Calculated properties

PBE+D3(BJ) gives a 2D form of BSb (both in-plane lattice constants changed by +2.4%) an energy relative to the unstrained cell of 25.97 meV/atom and a mean in-plane stress, positive in tension of 2.713 N/m. LDA gives 3R-GaSe ((0001) biaxial strain, ε = +2.4%) an energy relative to the unstrained cell of 9.090 meV/atom and a mean in-plane stress, positive in tension of 2.616 GPa. PET-OMat-S (machine-learned potential) predicts that MgMnGe in P4/nmm, #129 (under uniaxial strain of -0.75% in the [001] direction) has an energy relative to the unstrained cell of 0.331 meV/atom and a uniaxial stress, positive in tension of -0.902 GPa. MS2 gives a 2D form of PbBr2 (both in-plane lattice constants changed by +2.4%) an energy relative to the unstrained cell of 3.644 meV/atom and a mean in-plane stress, positive in tension of 0.457 N/m. SevenNet-l3i5 (machine-learned potential) gives Mn2AuZn in P4/mmm (+3.38% shear strain between [001] and [110]) (remark: doubtful: it relaxed to a cell whose proportions differ from the given one's by over 8%) an energy relative to the unstrained cell of 2.585 meV/atom and a shear stress of 1.548 GPa. PBE predicts that Zn2InAl3O8 in Cm, #8 (under uniaxial strain of +1% in the [100] direction) has an energy relative to the unstrained cell of 0.743 meV/atom and a uniaxial stress, positive in tension of 2.406 GPa. PET-OMat-S (machine-learned potential) predicts that Ta5Ge3 in I4/mcm (+0.75% biaxial strain in the (001) plane) has an energy relative to the unstrained cell of 2.174 meV/atom and a mean in-plane stress, positive in tension of 2.711 GPa. SevenNet-0 (machine-learned potential) gives AlB3N4 in P-43m, #215 (under uniaxial strain of +1.5% in the [111] direction) an energy relative to the unstrained cell of 2.614 meV/atom and a uniaxial stress, positive in tension of 7.864 GPa.